Simulation summary

PBEsol predicts that the (0001) C2Re3V surface [P63/mmc, #194] has a surface energy of 3.60 J/m². PBEsol gives CsIr4Ga4 [P4/mmm] a net magnetic moment of 0.00 μB per atom.